Relaxed structures from a DFT study of these cases:
- solid C3H12BN (SMILES [BH3-][NH2+]CCC); molecular crystal
- gaseous C3H12BN (SMILES [BH3-][NH2+]CCC)

They can include metastable forms, forms that only their symmetry keeps from distorting, and reference structures, such as a clean host or a free molecule. Many lattices were held, and may come from another functional.

The crystal (C3H12BN), relaxed in rev-vdW-DF2 with the lattice free:
{"group": "P2_1/c", "cell": {"a": 9.105, "b": 8.514, "c": 7.24, "beta": 98.17}, "sites": [["B", "4e", 0.4135, 0.5572, 0.7604], ["C", "4e", 0.0321, 0.1063, 0.7854], ["C", "4e", 0.1561, 0.5041, 0.2461], ["C", "4e", 0.3034, 0.0822, 0.7565], ["H", "4e", 0.0182, 0.204, 0.6844], ["H", "4e", 0.0577, 0.1582, 0.9259], ["H", "4e", 0.0753, 0.5453, 0.7224], ["H", "4e", 0.1285, 0.5582, 0.1066], ["H", "4e", 0.1686, 0.601, 0.3486], ["H", "4e", 0.2979, 0.1772, 0.6522], ["H", "4e", 0.3246, 0.0416, 0.2979], ["H", "4e", 0.3345, 0.1359, 0.8951], ["H", "4e", 0.3812, 0.6097, 0.6028], ["H", "4e", 0.4016, 0.5727, 0.0914], ["H", "4e", 0.4246, 0.6655, 0.8745], ["H", "4e", 0.4296, 0.6179, 0.314], ["N", "4e", 0.4269, 0.5239, 0.2232]]}

A free molecule (1 B, 3 C, 12 H and 1 N atoms), relaxed in rev-vdW-DF2:
17
pbc="F F F"
H -1.575 2.331 2.161
H -2.537 0.761 1.293
H -1.846 2.294 0.143
H 0.404 -2.458 -1.459
H 1.007 -1.121 -2.463
H 2.153 -2.186 -1.619
H 1.349 -1.335 0.601
H 1.951 -0.002 -0.399
H -0.422 0.563 -1.071
H -1.023 -0.768 -0.072
H 0.472 1.567 0.92
H -0.085 0.333 1.845
B -1.703 1.641 1.164
C 1.181 -1.682 -1.532
C 1.145 -0.755 -0.317
C -0.198 -0.049 -0.184
N -0.275 0.865 0.988
